clean C54-TiSi$_2$(001) surface, reaction [C4H9O3P]H* + Hf(NMe2)4 → [C4H9O3P]Hf(NMe2)3* + HNMe2 (Hf(NMe2)4 = tetrakis(dimethylamido)hafnium) at a full inhibitor layer of butylphosphonic acid (bound by BuPO3H2 → PC4H10O3* + H*; 3.8 per nm²), less one molecule per cell,, supercell area 1.57 nm², p$_{gas}$ = 10 Pa by transition-state theory on optB88-vdW//r2SCAN+rVV10 (remark: not checked against measurements; from a constrained structure, not a true saddle; the slab has a lower form; the true top may be higher; with estimated vibrations) => E$_a$(from adsorbed state, 250 °C) in the Arrhenius rate law 0.20 eV, log10 of the rate constant from the adsorbed state in s⁻¹ at 250 °C 6.1, log10 of the reaction probability per impingement at T = 250 °C -3.0
a-SiO$_2$ with a surface OH coverage of 4.1 per nm², reaction O-H* + Ni(dmap)2 → O-Ni(dmap)* + Hdmap (Ni(dmap)2 = bis(1-dimethylamino-2-propoxo)nickel) at a full inhibitor layer of (dimethylamino)trimethylsilane (bound by SiMe3(NMe2) + H* → SiC3H9* + C2H7N; 2.8 per nm²), less one molecule per cell,, supercell area 1.45 nm², p$_{gas}$ = 10 Pa by transition-state theory on ωB97M-V//r2SCAN+rVV10 (remark: not checked against measurements; no saddle was found; one patch of a glass that a learned potential made; the products lie above the transition state; the slab has a lower form; with estimated vibrations) => log10 of the net rate per site in s⁻¹ at 150 °C, for this reaction in the absence of competing ones -1.4, log10 of the net rate per site in s⁻¹ at 250 °C, for this reaction in the absence of competing ones -0.1, log10 of the net rate per site in s⁻¹ at 350 °C, for this reaction in the absence of competing ones 0.7
0.50 ML O/Mo(110) in the (2×1) phase (3-fold hollow sites), reaction Ru(tmm)(CO)3 → Ru(tmm)(CO)2* + CO* (Ru(tmm)(CO)3 = tricarbonyl(trimethylenemethane)ruthenium) at a full inhibitor layer of (dimethylamino)trimethylsilane (bound by SiMe3(NMe2) → SiC3H9* + C2H6N*; 1.1 per nm²), less one molecule per cell,, supercell area 1.82 nm², p$_{gas}$ = 10 Pa by transition-state theory on optB88-vdW//r2SCAN+rVV10 (remark: not checked against measurements; with estimated vibrations) => E$_a$(from adsorbed state, 250 °C) in the Arrhenius rate law 0.16 eV, log10 of the rate constant from the adsorbed state in s⁻¹ at 250 °C 10.8, log10 of the back-reaction rate constant in s⁻¹ at 250 °C 11.3, log10 of the forward turnover frequency in s⁻¹ at 250 °C, neglecting the reverse reaction 4.0
pristine Cu(111), reaction AlH3(NMe3) → AlH2(NMe3)* + H* (AlH3(NMe3) = trihydrido(trimethylamine)aluminium) at a full inhibitor layer of butanethiol (bound by BuSH → C4H9S* + ½ H2; 6.1 per nm²), supercell area 1.48 nm², p$_{gas}$ = 10 Pa by transition-state theory on optB88-vdW//r2SCAN+rVV10 (remark: not checked against measurements; a surface atom is drawn up, over an unknown barrier; from a constrained structure, not a true saddle; the final products' energy is unknown; with estimated vibrations) => log10 of the net rate per site in s⁻¹ at 150 °C, for this reaction in the absence of competing ones -34.0, log10 of the net rate per site in s⁻¹ at 250 °C, for this reaction in the absence of competing ones -27.5, log10 of the net rate per site in s⁻¹ at 350 °C, for this reaction in the absence of competing ones -23.1
Ge(100)-(2×1):H with one H per dimer atom, reaction Ge-H* + RuO4 → Ge-(RuO4·H)*, supercell area 1.28 nm², p$_{gas}$ = 10 Pa by transition-state theory on r2SCAN+rVV10 (remark: this method missed its lab check on sticking probabilities; a lower path may exist; an electron probably moves on adsorption; the path was followed in a higher electronic state) => E$_a$(from adsorbed state, 250 °C) in the Arrhenius rate law 0.15 eV, log₁₀ of the Arrhenius prefactor for the surface reaction starting from the adsorbed state, in s⁻¹, at 250 °C 12.6, log10 of the rate constant from the adsorbed state in s⁻¹ at 250 °C 11.1
amorphous HfO2 with 6.7 OH per nm², carrying the product of O-H* + Ru(cymene)(chd) → O-Ru(cymene)(chd·H)*, reaction Ru(cymene)(chd·H)* + H2 → RuH(cymene)* + chd·H2, 1.19 nm² cell, gas at 10 Pa by transition-state theory on ωB97M-V//r2SCAN+rVV10 (remark: not checked against measurements; a lower path may exist; an unconfirmed saddle; one patch of a glass that a learned potential made; with estimated vibrations) => E$_a$(from adsorbed state, 250 °C) in the Arrhenius rate law 1.47 eV, log10 of the rate constant from the adsorbed state in s⁻¹ at 250 °C -1.6, log10 of the reaction probability per impingement at T = 250 °C -15.3
amorphous Si$_3$N$_4$ surface with 4.3 F atoms and 4.3 NH groups per nm², tricarbonyl(2,3-dimethylbutadiene)ruthenium adsorbed, 1.16 nm² supercell by transition-state theory on r2SCAN+rVV10 (remark: not checked against measurements; one patch of a glass that a learned potential made; the slab has a lower form) => k$_B$ T² d ln k$_{des}$/dT for molecular desorption at 250 °C 0.69 eV, log10 of the prefactor of molecular desorption in s⁻¹ at 250 °C 17.9, common logarithm of k$_{des}$ in s⁻¹ for the molecularly adsorbed species leaving intact at 150 °C 9.7, common logarithm of k$_{des}$ in s⁻¹ for the molecularly adsorbed species leaving intact at 250 °C 11.3, common logarithm of k$_{des}$ in s⁻¹ for the molecularly adsorbed species leaving intact at 350 °C 12.4, common logarithm of k$_{des}$ in s⁻¹ for the molecularly adsorbed species leaving intact at 450 °C 13.1
pristine W(110), reaction C9H13O3Si* + H2O → SiPh(OMe)3 + OH* at a full inhibitor layer of trimethoxy(phenyl)silane (bound by SiPh(OMe)3 → SiC9H13O3* + ½ H2; 1.3 per nm²), supercell area 1.48 nm², p$_{gas}$ = 10 Pa by transition-state theory on optB88-vdW//r2SCAN+rVV10 (remark: r2SCAN+rVV10 missed its lab check on layers' densities and losses; some of the layer's molecules broke further as it was packed) => E$_A$ (Arrhenius) for volatile product desorption at 250 °C 3.01 eV, log10(k$_{des}$/s⁻¹) of the gaseous product at 250 °C -6.6
clean TiN(100), reaction RuCpEt(CO)2 → Ru(C5H5)(CO)2* + Et* (RuCpEt(CO)2 = dicarbonyl(cyclopentadienyl)(ethyl)ruthenium) at a full inhibitor layer of acetylacetone (enol) (bound by Hacac → C5H7O2* + ½ H2; 3.4 per nm²), less one molecule per cell,, 1.78 nm² supercell by r2SCAN+rVV10 (remark: its electronic state is in doubt) => Ru–C distance of the forming or breaking bond in the activated complex 2.77 Å, Ru–Ti distance of the forming or breaking bond in the activated complex 4.22 Å, C–Ti distance of the forming or breaking bond in the activated complex 2.50 Å
bare Ru(0001), reaction C8H18O3P* → C8H17* + HO3P* at a full inhibitor layer of octylphosphonic acid (bound by OctPO3H2 → PC8H18O3* + ½ H2; 5.7 per nm²), 1.57 nm² cell by r2SCAN+rVV10 => net Bader charge of the reacting Ru atom at the TS 0.11 e, net Bader charge of the reacting C atom at the TS -0.14 e, net Bader charge of the reacting P atom at the TS 2.98 e
a-Ta$_2$O$_5$ with a surface OH coverage of 4.7 per nm², reaction O-H* + SiMe3(NMe2) → O-SiMe3* + HNMe2 (SiMe3(NMe2) = (dimethylamino)trimethylsilane), supercell area 1.27 nm², p$_{gas}$ = 10 Pa by transition-state theory on optB88-vdW//r2SCAN+rVV10 (remark: r2SCAN+rVV10 missed its lab check on sticking probabilities; a lower path may exist; one patch of a glass that a learned potential made; the slab has a lower form) => log10 of the rate constant from the adsorbed state in s⁻¹ at 250 °C 7.3, log10 of the back-reaction rate constant in s⁻¹ at 250 °C 1.8, log10 of the reaction probability per impingement at T = 250 °C -0.7
wurtzite CoO(0001) with 5.7 bridging OH per nm² (a model of cobalt's native oxide), reaction [C6H6N]* + MoO2Cl2 → Cl* + [C6H6N]MoO2Cl at a full inhibitor layer of aniline (bound by aniline + OH* → C6H6N* + H2O; 3.6 per nm²), less one molecule per cell,, 1.40 nm² cell, gas at 10 Pa by transition-state theory on HSE06-D3(BJ)//r2SCAN+rVV10 (remark: not checked against measurements; other bonds change too; with estimated vibrations) => E$_A$ (Arrhenius) for volatile product desorption at 400 °C 1.41 eV, log10(k$_{des}$/s⁻¹) of the gaseous product at 400 °C 8.2